Calculated properties

| Crystal | Space group | Functional | Lowest optical phonon frequency at Γ (imaginary shown as negative) [cm-1] |
|---|---|---|---|
| cubic InIr$_7$ | Fm$\bar{3}$m | PET-OMAD-S (machine-learned potential) | 89.43 |